Task: estimate the r2SCAN+rVV10 result for tetragonal CdIn₂GeAs₄ (space group I-42m).
Answer: density 5.59 g/cm³, energy above competing phases 6 meV/atom and cohesive energy 3.11 eV/atom

Task: estimate the DFT (r2SCAN) result for YSc2Mg2 (space group I4/mmm).
Answer: volume 26 Å³ per atom

When UB4 (P4/mbm) is measured, the work function is 3.38 eV (298 K).
Q: What does r2SCAN+rVV10 give for the (221) surface of UB4 (space group P4/mbm)?
A: The work function is 3.8 eV.

Task: estimate the DFT (r2SCAN) result for hexagonal BaAu₂ (space group P6/mmm).
Answer: formation energy -0.8 eV per atom